Computed values

## the reaction NH3* → NH2* + H* on Rh(211) precovered with 2.8 CH2CHCH2 per nm², 1.07 nm² cell
RPBE//rev-vdW-DF2 results
activation energy from the adsorbed reactant: 1.41 eV
E<sub>TS</sub> − E(separately adsorbed products): 1.23 eV
apparent activation energy relative to the gas-phase reactant: 1.23 eV
transition-state energy relative to that on the clean surface, both referenced to the gas phase: 0.97 eV

## the reaction HfCpCl3* → HfCpCl2* + Cl* on Hf/N-terminated HfN(100)
r2SCAN+rVV10//rev-vdW-DF2 results
remark: the same calculation in rev-vdW-DF2 missed its lab check
activation energy from the adsorbed reactant: 0.32 eV
apparent activation energy relative to the gas-phase reactant: -3.74 eV

## the reaction Ir(hfac)(CO)2* → Ir(CF3C(O)CC(CF3)O)(CO)2* + H* on Ir(211) precovered with 7.7 CO per nm², 1.82 nm² cell, hfac: hexafluoroacetylacetonate
r2SCAN+rVV10//rev-vdW-DF2 results
remark: the same calculation in rev-vdW-DF2 missed its lab check on clean surfaces' barriers; it may split as it lands
activation energy from the adsorbed reactant: 1.40 eV

## decomposition of adsorbed BH<sub>2</sub>N(C(CH<sub>3</sub>)(NCH<sub>3</sub>))(CH<sub>3</sub>) to adsorbed N,N'-dimethylacetamidinate and adsorbed BH<sub>2</sub> over Ru(0001), Me-amd: N,N'-dimethylacetamidinate
RPBE//rev-vdW-DF2 results
remark: a lower, chelated state may have been missed
activation energy from the adsorbed reactant: 0.70 eV

## CH<sub>3</sub>NH<sub>2</sub>* → CH<sub>2</sub>NH<sub>2</sub>* + H* on the Si-terminated Mo<sub>5</sub>Si<sub>3</sub>(110) surface
rev-vdW-DF2 results
remark: this method missed its lab check
activation energy from the adsorbed reactant: 0.91 eV
apparent activation energy relative to the gas-phase reactant: -0.18 eV

## reaction Ni(CH2CHCH2)(Cp)* → Ni(Cp)* + CH2CHCH2* on Ni/Si-terminated NiSi(111) precovered with 2.6 Si per nm², 1.16 nm² of surface per periodic cell
optB88-vdW//rev-vdW-DF2 results
remark: the same calculation in rev-vdW-DF2 missed its lab check on clean surfaces' barriers
activation energy from the adsorbed reactant: 0.47 eV

## CH<sub>3</sub>CH<sub>2</sub>I* → CH<sub>2</sub>CH<sub>2</sub>I* + H* on ethylbenzene-precovered Mo(110) (1.7 molecules/nm²), 1.75 nm² cell, PhEt: ethylbenzene
RPBE//rev-vdW-DF2 results
remark: the layer rearranges into a higher form than its reference, and a lower one may exist; the search may have missed a lower arrangement of the layer; the saddle is mainly another motion than the bond's breaking; a reactant or product has no intact minimum; further bonds break past the saddle
activation energy from the adsorbed reactant: 0.63 eV

## SiClN(C(CH<sub>3</sub>)(NCH<sub>3</sub>))(CH<sub>3</sub>)* → Me-amd* + SiCl* on the Co/Si-terminated CoSi<sub>2</sub>(110) surface, Me-amd: N,N'-dimethylacetamidinate
r2SCAN+rVV10//rev-vdW-DF2 results
remark: the same calculation in rev-vdW-DF2 missed its lab check
activation energy from the adsorbed reactant: 0.31 eV